At the PBE level, the Al4PAs3 (010) surface (No. 8) (8.0 Å slab) shows a mean nearest-neighbour (NN) spacing of 2.408 Å, a slab thickness between the outermost nuclei of 6.601 Å and a shortest interatomic contact of 2.342 Å. According to PBE, the (10-10) facet of manganese niobium arsenide (MnNbAs2) (No. 164) (9.3 Å slab) has a mean nearest-neighbour (NN) spacing of 2.505 Å, a slab thickness between the outermost nuclei of 8.441 Å and a shortest interatomic contact of 2.447 Å. At the PBE level, the Bi2Sb2Se3Te3 (010) surface (No. 8) (6.3 Å slab) shows a mean nearest-neighbour (NN) spacing of 2.732 Å, a slab thickness between the outermost nuclei of 4.734 Å and a shortest interatomic contact of 2.499 Å. According to PBEsol, the intermetallic LuZr (010) surface (No. 8) (8.2 Å slab) has a mean nearest-neighbour (NN) spacing of 3.070 Å, a slab thickness between the outermost nuclei of 6.742 Å and a shortest interatomic contact of 2.981 Å. At the PBEsol level, the (11-20) facet of cadmium germanium nitride (CdGeN2) (No. 156) (6.6 Å slab) shows a mean nearest-neighbour (NN) spacing of 1.899 Å, a slab thickness between the outermost nuclei of 5.615 Å and a shortest interatomic contact of 1.745 Å. At the PBEsol level, the 6H-zinc monosulfide (10-10) surface (No. 186) (7.7 Å slab) shows a mean nearest-neighbour (NN) spacing of 2.212 Å, a slab thickness between the outermost nuclei of 7.092 Å and a shortest interatomic contact of 2.079 Å. At the r2SCAN level, the (010) surface of TiNiGe (Pnma) (3.8 Å film) shows a mean nearest-neighbour (NN) spacing of 2.359 Å, a slab thickness between the outermost nuclei of 2.407 Å and a shortest interatomic contact of 2.327 Å. At the PBE level, the CoNiGeSi (010) surface (No. 31) (16.0 Å slab) shows a mean nearest-neighbour (NN) spacing of 2.318 Å, a slab thickness between the outermost nuclei of 15.18 Å and a shortest interatomic contact of 2.268 Å. According to PBE, a slab model of the (0001) surface of intermetallic Mg3Au (~8 Å thick, outermost Mg replaced by Mn) has a mean nearest-neighbour (NN) spacing of 2.708 Å, a thickness excluding van der Waals radii of 6.486 Å and a substituent–host NN distance in the slab of 2.693 Å. At the PBEsol level, the fcc gold (111) surface (7.1 Å slab) shows a mean nearest-neighbour (NN) spacing of 2.882 Å, a slab thickness between the outermost nuclei of 4.746 Å and a shortest interatomic contact of 2.882 Å. At the PBE level, the intermetallic MgAl (11-20) surface (No. 166) (9.2 Å slab) shows a mean nearest-neighbour (NN) spacing of 2.883 Å, a slab thickness between the outermost nuclei of 7.687 Å and a shortest interatomic contact of 2.809 Å. At the PBE level, the (010) facet of titanium molybdenum nitride (Ti3MoN2) (No. 44) (4.2 Å slab) shows a mean nearest-neighbour (NN) spacing of 2.017 Å, a slab thickness between the outermost nuclei of 2.538 Å and a shortest interatomic contact of 1.982 Å. According to PBE, the (100) facet of strontium gold silicide (SrAuSi3) (No. 107) (4.5 Å slab) has a mean nearest-neighbour (NN) spacing of 2.666 Å, a slab thickness between the outermost nuclei of 2.617 Å and a shortest interatomic contact of 2.479 Å. At the PBEsol level, the (111) facet of platinum disulphide (PtS2) (No. 205) (10.1 Å slab) shows a mean nearest-neighbour (NN) spacing of 2.368 Å, a slab thickness between the outermost nuclei of 8.925 Å and a shortest interatomic contact of 2.328 Å. At the PBEsol level, the (100) facet of tantalum niobium nitride (TaNbN2) (No. 44) (5.8 Å slab) shows a mean nearest-neighbour (NN) spacing of 2.061 Å, a slab thickness between the outermost nuclei of 4.129 Å and a shortest interatomic contact of 1.979 Å. According to PBEsol, the intermetallic Fe2CoNi (110) surface (No. 47) (6.1 Å slab) has a mean nearest-neighbour (NN) spacing of 2.446 Å, a slab thickness between the outermost nuclei of 4.017 Å and a shortest interatomic contact of 2.444 Å.